Computed values

PBEsol run on InAsO4 (Cmcm) (remark: without LO-TO splitting) finished: highest phonon wavenumber at q = 0 (without LO–TO splitting) = 873 1/cm
PBEsol run on Al₄Zr₅La (No. 123) (remark: without LO-TO splitting) finished: highest phonon wavenumber at q = 0 (without LO–TO splitting) = 299 1/cm
PET-MAD-S 1.6 (machine-learned potential) run on Mg2Cu3Zn3 (Amm2) (remark: without LO-TO splitting) finished: highest phonon wavenumber at q = 0 (without LO–TO splitting) = 316 1/cm
HSE06 run on CrNb₂Ti (No. 123), on the lattice of TiV2Cr (remark: without LO-TO splitting) finished: highest phonon wavenumber at q = 0 (without LO–TO splitting) = 350 1/cm